Calculated properties

An N atom (bonded to 2 C, and to Si of the surface) of intact adsorbed pyridine on unterminated 4H-SiC(11-20) surface (coverage = 0.93/nm2) was studied in r2SCAN ΔSCF on r2SCAN+rVV10 geometries, where its N 1s core-level binding energy (CLBE, from the surface's pre-adsorption vacuum level, aligned to one measured peak) equals 402.92 eV. The Bi_Si–Se_Si pair in Si (total spin moment of 0 μB in the +1 charge state and 1 μB in the 0 charge state) was studied in HSE06 + one-dimensional multiphonon theory (remark: it has rearranged away from the named sites; from an extrapolated curve; other routes probably dominate; such values missed their lab check badly, and real capture can be far faster), where its electron capture cross-section σ_n at room temperature via direct multiphonon emission, defect charge q = +1 before capture equals 2.7e-14 cm², its electron capture cross-section σ_n at 150 K via direct multiphonon emission, defect charge q = +1 before capture equals 2.8e-14 cm², its electron capture cross-section σ_n at 450 K via direct multiphonon emission, defect charge q = +1 before capture equals 2.5e-14 cm², its direct multiphonon rate coefficient for electron capture at room temperature into the defect with initial charge q = +1 equals 5.6e-07 cm³/s and its activation energy of the electron capture cross-section near 300 K, charge state +1 equals 0.00 eV.